First-principles data

O-doped (10-12)[1-210] symmetric tilt GB in hcp Ru, Ru-site substitution at the loosest site, GB area per solute 0.69 nm² | r²SCAN (remark: this method missed its lab check; the solute relaxes over 1 Å off that site) | E_seg vs. interstitial solute in bulk Ru (E_seg < 0: segregation favored): -0.06 eV